LaRu$_2$Si$_2$N (I4/mmm), (100) slab, film thickness 8.1 Å
functional: r²SCAN+SOC
computed E$_g$: 0.0 eV

Mg$_3$YCu$_3$ (P6$_3$/m), (0001) slab, film thickness 6.5 Å
functional: SOGGA
remark: doubtful: it includes the strain energy of another functional's geometry
surface energy γ: 1.2 J/m2

TiRuIrSn (I-4m2), Zn substituting for Sn, 1 in 8
functional: r²SCAN
density of states N(E) averaged over approximately E$_F$ ± 0.4 eV: 0.356 states/eV per atom

Ba$_2$TiNbO$_6$ (Fm$\bar{3}$m), neutral Ti self-interstitial (Ti$_{\mathrm{i}}$), 40-atom simulation cell
functional: rev-vdW-DF2+U
density of states N(E) averaged over approximately E$_F$ ± 0.4 eV: 0.234 states/eV per atom

InAl$_3$PAs$_3$ (Pm), neutral P self-interstitial (P$_{\mathrm{i}}$), 32-atom simulation cell
functional: r²SCAN
max. displacement of host atoms: 0.784 Å

AcAt3 (P63/m), (0001) surface, 4.9 Å film
functional: HSE06
computed lowest direct band-gap energy E$_{dir}$: 4.019 eV

MgPb2SSe2 (Imm2)
functional: r²SCAN
ΔH$_f$: -0.9 eV/atom

Hf3WC4 (C2/m), (010) surface, 6.4 Å film
functional: r²SCAN+SOC
density of states N(E) averaged over approximately E$_F$ ± 0.2 eV: 0.368 states/eV per atom

Sn3S5Se, Bi substituting for S (site 2 of 2) in a sheet, 1 in 20
functional: r²SCAN
lattice parameter a: 6.429 Å
geometric thickness (center to center of the outermost atoms): 3.527 Å
avg. dopant–NN distance (3 neighbors): 2.986 Å
change in the in-plane area per atom: 0.766 %

W$_3$RhB$_3$ (Cmcm), neutral B self-interstitial (B$_{\mathrm{i}}$), 42-atom simulation cell
functional: r²SCAN
max. displacement of host atoms: 0.550 Å

K$_2$SrZn$_2$S$_4$ (C2/m)
functional: PBEsol+D3(BJ)
remark: doubtful: it includes the strain energy of another functional's geometry
ΔH$_f$: -1.4 eV/atom

Na2NiPbO4 (P2/m)
functional: r²SCAN
largest on-site spin moment: 1.674 Bohr magnetons